Formula  Space group  Functional  Result
monoclinic rubidium manganese iron bromide Rb2MnFeBr6  No. 12  r2SCAN+U+rVV10  dNN(Fe–Br) 2.57 Å; dNN(Mn–Br) 2.64 Å; dNN(Rb–Br) 3.46 Å
orthorhombic chromium telluride CrTe2  No. 64  r2SCAN+rVV10  d ln μ/d ln V of the magnetic moment μ 0.44; modulus of hydrostatic compression 36.0 GPa
trigonal potassium sodium plutonium fluoride KNaPuF6  No. 163  r2SCAN+U  formation enthalpy -3.49 eV atom⁻¹
CsSrYBr6  P-31c  r2SCAN+rVV10  calculated band gap 5.12 eV
triclinic BaSr2Si3O9  No. 2  DFT-r2SCAN  Bader partial charge averaged over Ba sites 1.65 e; Bader partial charge averaged over Sr sites 1.67 e; Bader partial charge averaged over Si sites 3.30 e; Bader partial charge averaged over O sites -1.65 e
rhombohedral La-Ni-Cu-Ga compound LaNi4CuGa2  No. 166  DFT-r2SCAN  unsigned quadrupole coupling constant (QCC) of Cu 2.28 MHz; Cu NQR frequency ν_NQR (highest line) 1.14 MHz; electric field gradient (EFG) Vzz at gallium nuclei 5.50 ×10²¹ V/m²; quadrupole asymmetry parameter for gallium 0.00; unsigned quadrupole coupling constant (QCC) of Ga 22.8 MHz; Ga NQR frequency ν_NQR (highest line) 11.4 MHz
trigonal Sr-Pt-Cu compound Sr6PtCu  No. 163  DFT-r2SCAN  formation enthalpy -0.28 eV atom⁻¹
Eu2B5O9Cl  Pnn2  DFT-r2SCAN  energy separation to the next valence band of the same spin 0.00 eV